transition-state theory on HSE06-D3(BJ)//r²SCAN+rVV10 gives the reaction [C4H7O2]* + Ru(EtCp)2 → EtCp* + [C4H7O2]Ru(EtCp) (Ru(EtCp)2 = bis(ethylcyclopentadienyl)ruthenium) at a full inhibitor layer of butanoic acid (bound by nPrCOOH + OH* → C4H7O2* + H2O; 3.4 per nm²) on amorphous SiO₂ with 4.1 OH/nm² (1.45 nm² supercell, gas pressure 10 Pa) (remark: not checked against measurements; a higher saddle may lie on the way; from a constrained structure, not a true saddle; one patch of a glass that a learned potential made; the slab has a lower form; with estimated vibrations) a log10 of the rate constant of the reaction from the adsorbed state in s⁻¹ (250 °C) of -31.5.

transition-state theory on optB88-vdW//r²SCAN+rVV10 gives the reaction N-[C4H8O]* + HfCp(NMe2)3 → N-Hf(C5H5)(NMe2)2* + [C4H8O]NMe2* (HfCp(NMe2)3 = (cyclopentadienyl)tris(dimethylamido)hafnium) at a full inhibitor layer of butanal (bound by butanal → C4H8O*; 0.9 per nm²) on amorphous Si₃N₄ surface with 4.3 NH₂ nm⁻² and 4.3 NH nm⁻² (1.16 nm² supercell, gas pressure 10 Pa) (remark: not checked against measurements; a structure isn't fully relaxed; from a constrained structure, not a true saddle; its edge-sharing tetrahedra may be unusually reactive; one patch of a glass that a learned potential made; the slab has a lower form; with estimated vibrations) a log10 of the rate constant of the reaction from the adsorbed state in s⁻¹ (250 °C) of -41.5.